Relaxed structures from a DFT study of interstitial Zr inside the layer in free-standing monolayer ZrNCl (β)

They can include metastable forms and reference structures, such as a clean host or a free molecule. Learned potentials proposed many of the starting structures, and made any amorphous part.

A slab (Cl54N54Zr55, charge +1, net moment 1 μB), relaxed in HSE06:
163
Lattice="16.2183 9.3637 0 -16.2183 9.3637 0 0 0 22" pbc="T T F"
Cl -3.613 2.136 7.865
Cl 0.012 2.12 7.869
Cl 3.594 2.075 7.904
Cl -9.004 5.201 7.898
Cl -5.41 5.224 7.894
Cl -1.8 5.243 7.894
Cl 1.802 5.214 7.898
Cl 5.396 5.197 7.898
Cl -14.368 8.31 7.875
Cl -10.799 8.319 7.901
Cl -7.209 8.327 7.896
Cl -3.605 8.335 7.898
Cl 0 8.331 7.9
Cl 3.6 8.322 7.896
Cl 7.187 8.316 7.894
Cl 10.76 8.303 7.864
Cl -9.017 11.44 7.9
Cl -5.417 11.438 7.898
Cl 1.812 11.435 7.901
Cl 5.41 11.44 7.898
Cl 9.016 11.441 7.901
Cl -1.803 11.456 7.904
Cl -7.243 14.543 7.893
Cl -3.632 14.535 7.869
Cl 0.035 14.531 7.875
Cl 3.64 14.545 7.897
Cl -1.798 17.685 7.978
Zr -1.802 1.265 9.561
Zr 12.419 7.17 9.561
Zr 0.17 16.548 9.576
Zr 1.805 1.041 9.712
Zr -7.218 4.17 9.689
Zr -3.636 4.22 9.695
Zr 0.027 4.217 9.701
Zr 3.611 4.167 9.691
Zr 7.197 4.156 9.695
Zr -12.557 7.277 9.704
Zr -8.999 7.284 9.697
Zr -5.415 7.296 9.695
Zr -1.803 7.296 9.695
Zr 1.808 7.294 9.697
Zr 5.39 7.284 9.695
Zr 8.944 7.282 9.695
Zr -10.804 10.406 9.693
Zr -7.215 10.393 9.697
Zr -3.606 10.395 9.69
Zr 0.002 10.396 9.693
Zr 3.609 10.393 9.697
Zr 7.196 10.408 9.689
Zr 10.806 10.408 9.715
Zr -5.441 13.474 9.701
Zr -1.801 13.523 9.712
Zr 1.836 13.478 9.704
Zr 5.415 13.52 9.696
N -5.413 3.143 10.141
N 1.806 3.135 10.146
N 5.403 3.121 10.148
N -1.808 3.224 10.132
N -7.207 6.249 10.146
N 3.6 6.246 10.146
N 10.72 6.196 10.131
N -9.007 9.361 10.148
N -5.411 9.366 10.146
N -1.803 9.366 10.148
N 1.806 9.363 10.148
N 5.401 9.359 10.146
N 8.988 9.359 10.141
N 12.599 9.372 10.147
N -3.614 12.475 10.146
N 7.208 12.485 10.146
N 1.894 15.553 10.146
N 0.009 0.011 10.169
N -10.788 6.235 10.155
N 7.181 6.235 10.15
N -3.611 6.27 10.15
N 0.005 6.265 10.153
N -12.598 9.362 10.15
N -7.225 12.469 10.153
N 0.009 12.472 10.15
N 3.622 12.467 10.154
N -1.807 15.593 10.168
Zr 14.415 8.324 11
N -1.799 1.055 11.831
N -7.228 4.18 11.846
N 3.62 4.178 11.847
N -3.611 10.382 11.847
N 7.182 10.412 11.846
N -3.615 16.637 11.831
N -3.615 4.176 11.85
N 0.008 4.172 11.854
N 7.209 4.163 11.852
N -12.594 7.288 11.859
N -9.007 7.288 11.855
N -5.412 7.285 11.853
N -1.803 7.281 11.852
N 1.806 7.282 11.855
N 5.402 7.287 11.853
N 8.993 7.285 11.85
N -10.787 10.412 11.85
N -7.205 10.401 11.855
N 0.005 10.378 11.85
N 3.601 10.398 11.855
N -14.326 10.451 11.869
N 10.718 10.458 11.854
N -1.798 13.424 11.868
N -5.411 13.513 11.854
N 1.808 13.505 11.859
N 5.404 13.526 11.855
N 0.013 16.639 11.853
Zr -1.805 3.125 12.288
Zr 5.416 3.128 12.306
Zr -5.441 3.17 12.296
Zr 1.835 3.173 12.299
Zr -10.802 6.239 12.311
Zr 7.198 6.241 12.307
Zr 10.808 6.243 12.288
Zr -7.215 6.254 12.304
Zr -3.608 6.252 12.307
Zr 0 6.252 12.31
Zr 3.61 6.254 12.304
Zr -12.55 9.366 12.305
Zr -8.996 9.364 12.306
Zr -5.414 9.353 12.304
Zr -1.803 9.352 12.306
Zr 1.809 9.351 12.306
Zr 5.393 9.363 12.304
Zr 8.951 9.37 12.296
Zr -3.633 12.431 12.299
Zr 0.03 12.428 12.305
Zr -7.217 12.48 12.31
Zr 3.612 12.477 12.311
Zr 7.198 12.491 12.304
Zr 1.806 15.603 12.285
Zr 0.193 0.113 12.439
Zr 12.442 9.463 12.424
Zr -1.804 15.382 12.439
Cl 14.41 8.327 14.023
Cl -3.641 2.117 14.125
Cl 0.027 2.112 14.131
Cl 3.637 2.104 14.107
Cl -9.016 5.208 14.102
Cl -5.418 5.212 14.1
Cl -1.803 5.192 14.097
Cl 1.811 5.209 14.102
Cl 5.411 5.207 14.101
Cl 9.019 5.208 14.096
Cl -14.366 8.344 14.136
Cl -10.793 8.331 14.106
Cl -7.206 8.325 14.104
Cl -3.606 8.316 14.1
Cl -0.001 8.313 14.103
Cl 3.603 8.321 14.105
Cl 7.193 8.328 14.1
Cl 10.762 8.337 14.125
Cl -5.408 11.433 14.102
Cl -1.806 11.404 14.107
Cl 1.804 11.424 14.106
Cl 5.398 11.446 14.102
Cl -9.002 11.45 14.103
Cl 8.972 11.466 14.104
Cl -3.618 14.527 14.131
Cl 0.007 14.511 14.136
Cl 3.597 14.57 14.099

A slab (Cl54N54Zr55, net moment 2 μB), relaxed in HSE06:
163
Lattice="16.2183 9.3637 0 -16.2183 9.3637 0 0 0 22" pbc="T T F"
Cl -1.793 17.682 7.118
Cl -3.749 2.209 7.635
Cl 0.143 2.219 7.626
Cl 10.628 8.382 7.632
Cl -3.652 14.372 7.625
Cl -14.243 8.388 7.661
Cl 0.029 14.383 7.663
Cl 3.591 2.072 7.93
Cl -1.802 5.15 7.922
Cl -5.406 5.18 7.93
Cl 1.798 5.175 7.933
Cl 5.422 5.203 7.923
Cl 9.054 5.226 7.922
Cl -10.839 8.334 7.935
Cl -7.21 8.324 7.928
Cl -3.597 8.307 7.923
Cl -0.007 8.305 7.925
Cl 3.602 8.323 7.928
Cl 7.228 8.333 7.93
Cl 9.016 11.44 7.925
Cl -8.999 11.458 7.925
Cl -5.386 11.459 7.933
Cl -1.802 11.457 7.928
Cl 1.779 11.461 7.935
Cl 5.39 11.461 7.925
Cl 3.55 14.596 7.928
Cl 7.185 14.57 7.925
Zr -1.791 1.097 8.946
Zr -3.649 16.609 8.944
Zr 0.028 16.632 8.999
Zr 1.65 0.955 9.718
Zr -3.586 4.099 9.706
Zr -0.019 4.098 9.71
Zr 3.582 4.129 9.714
Zr 7.22 4.168 9.714
Zr -9.029 7.281 9.72
Zr -5.397 7.269 9.717
Zr -1.803 7.269 9.713
Zr 1.792 7.268 9.719
Zr 5.421 7.281 9.718
Zr 9.072 7.297 9.706
N 12.837 9.232 9.687
N 15.984 9.267 9.688
Zr 10.964 10.316 9.722
Zr -10.851 10.4 9.716
Zr -7.201 10.419 9.719
Zr -3.588 10.439 9.713
Zr -0.017 10.439 9.716
Zr 3.596 10.42 9.72
Zr 7.247 10.4 9.712
Zr 5.391 13.533 9.716
Zr 9.032 13.493 9.712
Zr -5.361 13.573 9.709
Zr 1.752 13.574 9.713
Zr -1.804 13.699 9.719
N -1.837 15.857 9.689
Zr 3.537 16.665 9.713
N -1.805 2.889 10.077
N 11.01 6.359 10.076
N 5.414 9.373 10.15
N 1.601 15.721 10.097
N 1.762 3.021 10.157
N 5.399 3.117 10.151
N -7.213 6.23 10.15
N -3.588 6.185 10.153
N -0.017 6.181 10.156
N 3.607 6.23 10.151
N 7.265 6.256 10.153
N -12.717 9.38 10.163
N -9.019 9.372 10.152
N -5.394 9.367 10.15
N -1.803 9.371 10.151
N 1.79 9.366 10.152
N 9.116 9.377 10.151
N 10.853 12.387 10.152
N -7.164 12.529 10.156
N 3.558 12.53 10.158
N 7.213 12.481 10.15
N -3.537 12.569 10.156
N -0.066 12.565 10.162
N 5.344 15.623 10.158
Zr 14.416 8.324 10.999
N -3.539 4.08 11.838
N -0.068 4.077 11.844
N 3.56 4.116 11.845
N 7.214 4.165 11.849
N -5.395 7.28 11.849
N -1.802 7.275 11.849
N 5.414 7.273 11.849
N 9.113 7.266 11.838
N -10.87 10.389 11.847
N -7.211 10.416 11.85
N 7.27 10.387 11.842
N -3.588 10.464 11.844
N -0.017 10.46 11.847
N 9.056 13.48 11.842
N -5.367 13.625 11.843
N 1.761 13.623 11.849
N 3.499 16.632 11.849
N -9.019 7.273 11.851
N 1.789 7.279 11.85
N -14.615 10.287 11.924
N 11.013 10.288 11.904
N 3.609 10.416 11.851
N 5.4 13.528 11.851
N -1.8 13.755 11.923
Zr -1.801 2.947 12.281
Zr 1.756 3.072 12.291
Zr 5.394 3.114 12.287
Zr -7.201 6.226 12.281
Zr -3.588 6.207 12.284
Zr -0.017 6.207 12.287
Zr 3.596 6.227 12.282
Zr 7.247 6.246 12.284
Zr -12.676 9.349 12.295
Zr 9.077 9.345 12.287
Zr -9.026 9.365 12.283
Zr -5.396 9.377 12.281
Zr -1.803 9.377 12.287
Zr 1.793 9.376 12.283
Zr 5.424 9.365 12.281
N 14.45 10.152 12.313
Zr 10.861 12.435 12.288
Zr -7.186 12.517 12.286
Zr -3.585 12.548 12.291
Zr -0.018 12.546 12.295
Zr 3.582 12.516 12.289
Zr 7.223 12.476 12.285
Zr 5.367 15.609 12.289
Zr -5.254 15.691 12.283
Zr 1.652 15.693 12.277
N -3.371 16.744 12.31
N -0.224 16.777 12.313
Zr 12.586 9.378 13.002
Zr 0.045 0.036 13.057
Zr -1.813 15.55 13.053
Cl 3.559 2.055 14.079
Cl -5.384 5.185 14.066
Cl -1.803 5.187 14.071
Cl 1.78 5.186 14.067
Cl 5.394 5.188 14.076
Cl 9.022 5.209 14.072
Cl -10.834 8.313 14.07
Cl -7.207 8.323 14.073
Cl -3.598 8.34 14.076
Cl -0.007 8.338 14.077
Cl 3.605 8.322 14.073
Cl 7.233 8.312 14.066
Cl -9.027 11.442 14.077
Cl 5.428 11.439 14.076
Cl 9.064 11.413 14.073
Cl -5.404 11.47 14.067
Cl -1.803 11.495 14.078
Cl 1.8 11.467 14.07
Cl 7.223 14.549 14.076
Cl 3.596 14.569 14.076
Cl -3.635 2.262 14.34
Cl 10.639 8.256 14.34
Cl 0.049 2.274 14.375
Cl -14.233 8.262 14.368
Cl -3.749 14.428 14.373
Cl 0.142 14.438 14.366
Cl 14.407 8.324 14.882

A slab (Cl54N54Zr55, charge +2, net moment 2 μB), relaxed in rev-vdW-DF2:
163
Lattice="16.242 9.3773 0 -16.242 9.3773 0 0 0 22" pbc="T T F"
Cl 14.437 8.335 7.066
Cl -3.781 2.201 7.624
Cl 0.172 2.201 7.624
Cl -14.249 8.426 7.623
Cl 10.64 8.425 7.623
Cl -3.625 14.38 7.623
Cl 0.016 14.379 7.624
Cl 3.592 2.074 7.923
Cl -1.805 5.14 7.913
Cl -5.408 5.176 7.929
Cl 1.798 5.176 7.929
Cl 5.433 5.211 7.919
Cl 9.084 5.244 7.913
Cl -10.86 8.347 7.929
Cl -7.219 8.336 7.92
Cl -3.601 8.318 7.919
Cl -0.008 8.318 7.919
Cl 3.609 8.335 7.92
Cl 7.251 8.347 7.928
Cl -9.013 11.477 7.919
Cl -5.388 11.483 7.929
Cl -1.805 11.481 7.924
Cl 1.779 11.483 7.929
Cl 5.403 11.477 7.919
Cl 9.041 11.452 7.924
Cl 3.549 14.622 7.913
Cl 7.199 14.589 7.919
Zr -1.804 1.095 8.882
Zr 12.587 7.267 8.882
Zr 0.047 16.645 8.881
Zr 1.651 0.953 9.706
Zr -3.587 4.098 9.691
Zr -0.023 4.099 9.691
Zr 3.589 4.133 9.697
Zr 7.236 4.178 9.694
Zr -9.038 7.293 9.7
Zr -5.407 7.281 9.699
Zr -1.805 7.274 9.694
Zr 1.797 7.281 9.699
Zr 5.429 7.294 9.699
Zr 9.095 7.308 9.691
N 12.883 9.232 9.677
N 15.992 9.233 9.676
Zr 10.982 10.331 9.707
Zr -10.868 10.419 9.697
Zr -7.211 10.432 9.699
Zr 3.602 10.432 9.699
Zr 7.258 10.419 9.697
Zr -3.59 10.454 9.697
Zr -0.02 10.454 9.697
Zr 9.043 13.511 9.697
Zr -5.365 13.599 9.691
Zr 1.756 13.6 9.691
Zr 5.397 13.555 9.694
Zr -1.805 13.723 9.707
N -1.805 15.918 9.677
Zr 3.538 16.686 9.691
N -1.805 2.852 10.073
N -7.221 6.232 10.149
N 3.612 6.232 10.149
N 11.066 6.389 10.073
N -9.039 9.39 10.149
N -5.396 9.385 10.149
N 1.786 9.385 10.149
N 5.43 9.389 10.149
N 1.567 15.766 10.073
N 1.761 3.02 10.158
N 5.414 3.126 10.151
N -3.599 6.187 10.151
N -0.01 6.186 10.151
N 7.28 6.275 10.151
N -12.746 9.393 10.158
N -1.805 9.377 10.151
N 9.137 9.393 10.158
N 10.871 12.397 10.158
N -7.168 12.545 10.151
N 3.558 12.545 10.151
N 7.218 12.503 10.151
N -3.539 12.594 10.158
N -0.07 12.594 10.158
N 5.353 15.653 10.151
Zr 14.438 8.335 11
N -3.539 4.077 11.843
N -0.07 4.077 11.843
N 3.558 4.126 11.849
N 7.218 4.167 11.85
N -1.805 7.294 11.85
N 9.137 7.278 11.843
N -10.89 10.396 11.849
N 7.28 10.396 11.849
N -3.599 10.484 11.849
N -0.01 10.484 11.849
N 5.415 13.545 11.85
N 9.074 13.503 11.849
N -5.371 13.651 11.843
N 1.761 13.651 11.843
N 3.496 16.656 11.843
N 1.567 0.905 11.927
N -9.039 7.282 11.852
N -5.396 7.286 11.852
N 1.786 7.286 11.852
N 5.43 7.281 11.852
N 11.066 10.282 11.927
N -7.221 10.439 11.852
N 3.612 10.439 11.852
N -1.805 13.82 11.928
Zr -1.805 2.949 12.294
Zr 1.756 3.072 12.31
Zr 5.397 3.116 12.306
Zr -7.211 6.239 12.301
Zr -3.59 6.217 12.303
Zr -0.02 6.217 12.303
Zr 3.602 6.239 12.301
Zr 7.259 6.252 12.303
Zr 10.982 6.34 12.294
N 12.884 7.438 12.323
Zr -12.704 9.363 12.31
Zr -9.038 9.377 12.301
Zr -5.407 9.39 12.301
Zr -1.805 9.397 12.306
Zr 1.797 9.39 12.301
Zr 5.429 9.377 12.301
Zr 9.095 9.362 12.31
N 14.437 10.13 12.323
Zr 10.876 12.449 12.31
Zr -7.199 12.538 12.303
Zr 3.589 12.538 12.303
Zr 7.236 12.493 12.306
Zr -3.586 12.572 12.31
Zr -0.023 12.573 12.31
Zr 5.374 15.629 12.303
Zr 1.651 15.718 12.294
N -0.251 16.815 12.324
Zr 0.046 0.027 13.118
Zr 12.587 9.404 13.118
Zr -1.804 15.577 13.119
Cl 3.549 2.049 14.087
Cl -5.388 5.187 14.072
Cl -1.804 5.19 14.077
Cl 1.779 5.187 14.072
Cl 5.403 5.194 14.082
Cl 9.041 5.22 14.076
Cl -10.86 8.324 14.072
Cl -7.219 8.335 14.08
Cl 3.609 8.336 14.08
Cl 7.25 8.324 14.072
Cl -3.601 8.353 14.082
Cl -0.008 8.353 14.082
Cl 9.084 11.426 14.087
Cl -9.043 11.46 14.082
Cl -5.408 11.495 14.072
Cl -1.805 11.531 14.087
Cl 1.799 11.495 14.072
Cl 5.433 11.46 14.082
Cl 3.592 14.597 14.077
Cl 7.23 14.571 14.082
Cl -3.625 2.291 14.377
Cl 0.016 2.292 14.377
Cl -14.25 8.245 14.377
Cl 10.64 8.245 14.376
Cl -3.781 14.469 14.377
Cl 0.173 14.47 14.377
Cl 14.437 8.336 14.934

A slab (Cl54N54Zr55, charge +1, net moment 1 μB), relaxed in rev-vdW-DF2:
163
Lattice="16.242 9.3773 0 -16.242 9.3773 0 0 0 22" pbc="T T F"
Cl -1.795 17.708 7.103
Cl -3.773 2.208 7.625
Cl 0.166 2.217 7.618
Cl -14.254 8.417 7.645
Cl 10.638 8.415 7.624
Cl -3.642 14.376 7.618
Cl 0.021 14.388 7.646
Cl 3.596 2.076 7.915
Cl -5.411 5.187 7.92
Cl -1.804 5.155 7.908
Cl 1.8 5.185 7.922
Cl 5.429 5.21 7.911
Cl 9.071 5.236 7.908
Cl -10.853 8.344 7.923
Cl -7.219 8.336 7.913
Cl -3.602 8.322 7.911
Cl -0.007 8.32 7.913
Cl 3.608 8.336 7.913
Cl 7.24 8.344 7.92
Cl -9.014 11.474 7.913
Cl -5.395 11.477 7.922
Cl -1.804 11.477 7.915
Cl 1.785 11.478 7.923
Cl 5.402 11.477 7.913
Cl 9.034 11.455 7.913
Cl 3.555 14.618 7.912
Cl 7.199 14.59 7.913
Zr -1.794 1.1 8.915
Zr -3.656 16.633 8.912
Zr 0.033 16.652 8.961
Zr 1.65 0.954 9.692
Zr -3.586 4.103 9.693
Zr -0.024 4.099 9.697
Zr 3.587 4.133 9.697
Zr 7.234 4.176 9.695
Zr -9.039 7.293 9.701
Zr -5.407 7.282 9.699
Zr -1.804 7.276 9.695
Zr 1.796 7.281 9.701
Zr 5.427 7.293 9.699
Zr 9.091 7.306 9.693
N 12.862 9.243 9.691
N 16.005 9.274 9.692
Zr 10.981 10.331 9.701
Zr -10.868 10.417 9.699
Zr -7.212 10.433 9.701
Zr 3.602 10.433 9.701
Zr 7.259 10.417 9.696
Zr -3.591 10.456 9.697
Zr -0.018 10.455 9.699
Zr 9.045 13.511 9.696
Zr -5.367 13.6 9.696
Zr 1.755 13.599 9.698
Zr 5.396 13.555 9.697
Zr -1.806 13.723 9.693
N -1.835 15.886 9.692
Zr 3.538 16.687 9.698
N -1.809 2.879 10.077
N 5.414 3.126 10.148
N -7.221 6.234 10.146
N -3.6 6.197 10.148
N 3.611 6.234 10.146
N 7.271 6.271 10.148
N 11.04 6.378 10.076
N -9.037 9.388 10.147
N -5.398 9.385 10.146
N -1.805 9.377 10.148
N 1.789 9.384 10.147
N 5.428 9.388 10.146
N 9.127 9.388 10.148
N 10.87 12.408 10.148
N 7.218 12.503 10.147
N 1.59 15.753 10.093
N 1.764 3.03 10.151
N -0.01 6.193 10.15
N -12.733 9.391 10.156
N -7.173 12.541 10.15
N 3.562 12.541 10.152
N -3.546 12.586 10.151
N -0.062 12.583 10.156
N 5.357 15.651 10.152
Zr 14.437 8.335 11
N -3.548 4.088 11.844
N -0.063 4.084 11.849
N 3.564 4.129 11.849
N 9.124 7.28 11.844
N 7.275 10.398 11.848
N -3.599 10.478 11.849
N 9.07 13.507 11.848
N -5.374 13.641 11.848
N 7.219 4.168 11.852
N -9.038 7.282 11.854
N -5.398 7.287 11.852
N -1.804 7.293 11.852
N 1.788 7.286 11.854
N 5.428 7.283 11.852
N -14.649 10.293 11.924
N 11.043 10.295 11.907
N -10.88 10.4 11.851
N -7.22 10.437 11.853
N 3.612 10.437 11.854
N -0.009 10.474 11.851
N 5.415 13.545 11.853
N 1.763 13.64 11.852
N -1.801 13.792 11.923
N 3.506 16.66 11.852
Zr -1.803 2.948 12.307
Zr 1.758 3.071 12.303
Zr 5.399 3.117 12.304
Zr -7.212 6.238 12.299
Zr -3.591 6.215 12.301
Zr -0.019 6.215 12.302
Zr 3.603 6.238 12.299
Zr 7.259 6.254 12.301
Zr 10.982 6.339 12.307
Zr -12.7 9.365 12.307
Zr -9.037 9.378 12.3
Zr -5.406 9.39 12.299
Zr -1.805 9.395 12.304
Zr 1.797 9.388 12.3
Zr 5.429 9.378 12.299
Zr 9.095 9.361 12.302
N 14.467 10.162 12.308
Zr 10.878 12.449 12.302
Zr -7.197 12.538 12.302
Zr 3.587 12.537 12.304
Zr 7.236 12.493 12.302
Zr -3.585 12.571 12.303
Zr -0.023 12.568 12.307
Zr 5.374 15.631 12.304
Zr 1.651 15.717 12.299
N -3.372 16.775 12.308
N -0.23 16.805 12.309
Zr 12.6 9.396 13.039
Zr 0.046 0.038 13.087
Zr -1.815 15.571 13.086
Cl 3.562 2.057 14.092
Cl -5.394 5.193 14.077
Cl -1.805 5.194 14.084
Cl 1.786 5.194 14.078
Cl 5.405 5.197 14.087
Cl 9.036 5.218 14.084
Cl -10.849 8.327 14.08
Cl -7.218 8.335 14.086
Cl -0.007 8.349 14.088
Cl 3.61 8.335 14.086
Cl 7.244 8.326 14.077
Cl -3.603 8.35 14.087
Cl 9.077 11.43 14.088
Cl -9.038 11.461 14.088
Cl -5.409 11.486 14.077
Cl -1.806 11.516 14.092
Cl 1.801 11.484 14.08
Cl 5.433 11.459 14.087
Cl 3.599 14.593 14.086
Cl 7.231 14.571 14.087
Cl -3.63 2.283 14.354
Cl 0.033 2.294 14.382
Cl -14.247 8.256 14.376
Cl 10.645 8.254 14.354
Cl -3.775 14.454 14.381
Cl 0.164 14.462 14.375
Cl 14.428 8.34 14.897

A slab (Cl54N54Zr55), relaxed in rev-vdW-DF2:
163
Lattice="16.242 9.3773 0 -16.242 9.3773 0 0 0 22" pbc="T T F"
Cl -3.627 2.14 7.848
Cl 0.015 2.141 7.847
Cl -14.38 8.32 7.847
Cl 10.77 8.32 7.848
Cl -3.652 14.545 7.848
Cl 0.04 14.545 7.848
Cl 3.605 2.082 7.879
Cl -9.014 5.207 7.874
Cl -5.418 5.231 7.873
Cl 1.808 5.232 7.872
Cl 5.405 5.207 7.874
Cl 8.981 5.185 7.869
Cl -1.806 5.259 7.869
Cl -10.808 8.328 7.873
Cl -7.219 8.336 7.872
Cl -3.612 8.346 7.874
Cl 0.002 8.346 7.874
Cl 3.609 8.336 7.872
Cl 7.198 8.328 7.873
Cl 14.436 8.334 7.945
Cl -5.431 11.448 7.873
Cl 1.821 11.448 7.872
Cl -9.031 11.455 7.874
Cl -1.805 11.466 7.879
Cl 5.421 11.455 7.874
Cl 9.027 11.459 7.879
Cl 3.652 14.562 7.869
Zr -1.805 1.242 9.558
Zr 12.46 7.194 9.559
Zr 0.172 16.571 9.558
Zr 1.8 1.039 9.703
Zr -7.223 4.173 9.68
Zr -3.634 4.219 9.69
Zr 0.023 4.219 9.69
Zr 3.613 4.173 9.68
Zr 7.208 4.162 9.684
Zr -12.577 7.289 9.69
Zr -9.011 7.293 9.685
Zr -5.421 7.305 9.685
Zr -1.805 7.306 9.684
Zr 1.81 7.305 9.685
Zr 5.401 7.293 9.685
Zr 8.967 7.289 9.69
Zr -10.822 10.421 9.68
Zr -7.226 10.409 9.685
Zr -3.612 10.413 9.68
Zr 0.001 10.413 9.68
Zr 3.616 10.409 9.685
Zr 7.212 10.421 9.68
Zr 10.832 10.417 9.704
Zr -5.447 13.499 9.691
Zr 1.837 13.499 9.69
Zr 5.424 13.539 9.684
Zr -1.805 13.551 9.704
N 0.013 0.008 10.146
N -5.421 3.148 10.136
N 1.811 3.148 10.136
N 5.411 3.125 10.139
N -1.805 3.243 10.133
N -10.8 6.242 10.144
N 7.191 6.242 10.144
N 10.726 6.193 10.133
N -7.216 6.257 10.138
N -3.615 6.281 10.144
N 0.005 6.28 10.144
N 3.606 6.257 10.138
N -12.611 9.372 10.136
N -9.021 9.373 10.138
N -5.42 9.378 10.138
N -1.805 9.38 10.139
N 1.81 9.377 10.138
N 5.411 9.372 10.138
N 9.001 9.372 10.137
N 12.619 9.385 10.146
N -7.241 12.484 10.144
N -3.625 12.486 10.137
N 0.015 12.486 10.136
N 3.631 12.484 10.144
N 7.22 12.502 10.139
N -1.806 15.613 10.147
N 1.906 15.57 10.133
Zr 14.437 8.335 11
N -1.805 1.057 11.853
N 1.906 1.101 11.868
N -7.241 4.187 11.857
N -3.625 4.185 11.864
N 0.015 4.184 11.864
N 3.631 4.187 11.857
N 7.22 4.169 11.862
N -12.611 7.298 11.864
N -9.021 7.299 11.863
N -5.42 7.294 11.863
N -1.805 7.291 11.862
N 1.81 7.294 11.862
N 5.411 7.299 11.862
N 9.001 7.299 11.864
N 12.619 7.286 11.854
N -10.801 10.429 11.857
N -7.216 10.414 11.862
N -3.615 10.39 11.857
N 0.005 10.39 11.856
N 3.606 10.414 11.862
N 7.19 10.429 11.857
N 10.726 10.478 11.867
N -1.805 13.428 11.867
N -5.421 13.523 11.864
N 1.811 13.524 11.864
N 5.412 13.546 11.862
N 0.013 16.663 11.854
Zr -1.805 3.12 12.297
Zr 5.424 3.132 12.317
Zr -5.447 3.172 12.31
Zr 1.836 3.172 12.31
Zr -10.822 6.25 12.321
Zr -7.226 6.262 12.316
Zr -3.612 6.258 12.321
Zr 0.001 6.258 12.321
Zr 3.616 6.263 12.316
Zr 7.212 6.25 12.321
Zr 10.832 6.255 12.297
Zr -12.577 9.383 12.31
Zr -9.011 9.378 12.316
Zr -5.42 9.366 12.316
Zr -1.805 9.365 12.317
Zr 1.81 9.366 12.316
Zr 5.401 9.378 12.316
Zr 8.967 9.382 12.31
Zr -7.223 12.499 12.321
Zr -3.633 12.452 12.31
Zr 0.024 12.452 12.31
Zr 3.613 12.499 12.321
Zr 7.208 12.509 12.317
Zr 1.799 15.632 12.297
Zr 0.172 0.1 12.442
Zr 12.46 9.477 12.441
Zr -1.805 15.429 12.442
Cl 3.651 2.109 14.132
Cl -9.031 5.216 14.127
Cl -5.432 5.223 14.128
Cl -1.805 5.205 14.121
Cl 1.821 5.223 14.128
Cl 5.421 5.217 14.127
Cl 9.027 5.212 14.121
Cl -10.808 8.343 14.128
Cl -7.219 8.336 14.129
Cl -3.612 8.326 14.127
Cl 0.002 8.326 14.127
Cl 3.609 8.336 14.129
Cl 7.198 8.343 14.128
Cl 14.437 8.336 14.056
Cl -5.418 11.44 14.128
Cl -1.805 11.412 14.132
Cl 1.808 11.44 14.128
Cl -9.014 11.465 14.127
Cl 5.404 11.465 14.127
Cl 8.98 11.485 14.132
Cl 3.605 14.589 14.121
Cl -3.651 2.125 14.153
Cl 0.04 2.126 14.153
Cl -14.381 8.35 14.153
Cl 10.77 8.35 14.152
Cl -3.625 14.53 14.153
Cl 0.015 14.53 14.152
